## Li4NpO5 (space group I4/m), neutral vacancy on the oxygen sublattice (VO) (next to 4 Li and 2 Np), 30-site supercell
PBEsol+U results
total spin moment per cell: 5 Bohr magnetons
largest single-site spin moment (m_max): 1.643 Bohr magnetons

## CdS (space group R3m), Bi substituting for S (site 3 of 3), 1 in 12
r2SCAN+D3(BJ)-ATM results
remark: doubtful: the moment doesn't fit the electron count, so bands are partly filled on this k-mesh
total spin moment per cell: 0.778 Bohr magnetons
largest single-site spin moment (m_max): 0.246 Bohr magnetons

## Ba2SrCl6 (space group P-62m), S substituting for Cl (12-fold site), 1 in 36
AM05 results
total spin moment per cell: 1 Bohr magnetons
largest single-site spin moment (m_max): 0.802 Bohr magnetons

## HgInAsSe (space group R3m), Ti substituting for In, 1 in 7
r2SCAN results
total spin moment per cell: 0.926 Bohr magnetons
largest single-site spin moment (m_max): 0.754 Bohr magnetons